Computed values

When the reaction CH3C(CH3)OH* → CH3C(CH3)O* + H* on Ru(0001) is calculated with rev-vdW-DF2, the O-H bond length in the transition state (breaking bond) is 1.41 angstrom, the ν‡ (magnitude of the imaginary frequency, fixed slab) is 1278 1/cm, the net adsorbate charge at the transition state from Bader analysis is -0.44 e and the ZPVE correction to the forward barrier height is -0.22 eV.
When the reaction HCOOH* + F* → HCOO* + HF* on Mo(110) precovered with 10.7 F per nm² (1.12 nm² cell) is calculated with rev-vdW-DF2 (remark: the layer has a lower arrangement that the search missed; the layer rearranges into a higher form than its reference, and a lower one may exist), the O-H bond length in the transition state (breaking bond) is 1.17 angstrom, the H-F bond length in the transition state (forming bond) is 1.21 angstrom, the ν‡ (magnitude of the imaginary frequency, fixed slab) is 308 1/cm, the net adsorbate charge at the transition state from Bader analysis is -1.20 e and the ZPVE correction to the forward barrier height is -0.09 eV.
When the reaction CH3OH* → CH3O* + H* on Si-terminated Mo3Si(110) is calculated with rev-vdW-DF2, the O-H bond length in the transition state (breaking bond) is 1.35 angstrom, the ν‡ (magnitude of the imaginary frequency, fixed slab) is 1313 1/cm, the net adsorbate charge at the transition state from Bader analysis is -0.56 e and the ZPVE correction to the forward barrier height is -0.22 eV.
When acac(ads) + HCOOH(ads) → Hacac(ads) + HCOO(ads) on Ir(111) (Hacac: acetylacetone (enol), acac: acetylacetonate) is calculated with rev-vdW-DF2, the O-H bond length in the transition state (breaking bond) is 1.17 angstrom, the O-H bond length in the transition state (forming bond) is 1.25 angstrom, the ν‡ (magnitude of the imaginary frequency, fixed slab) is 270 1/cm, the net adsorbate charge at the transition state from Bader analysis is -0.66 e and the ZPVE correction to the forward barrier height is -0.07 eV.